Calculated properties

orthorhombic Hf0.5Zr0.5O2(100) slab supported on non-crystalline SiO2, Si atom (bonded to 3 O at 1.62 to 1.71 Å and 1 Hf at 2.99 Å; 1.3 Å from the defect's centre; 0.4 Å into the amorphous SiO2 from the interface) at an O vacancy (charge 0; 0.3 Å into the orthorhombic Hf0.5Zr0.5O2 from the interface) in a stack | r²SCAN ΔSCF on HSE06 geometries (remark: atoms' shifts narrowly missed their lab check; one small model of the interface; the alloy is an ordered stand-in; the frozen core made Si's shifts 12% too large in test molecules) | ΔBE (Si 2p, same atom, with defect minus without): -1.28 eV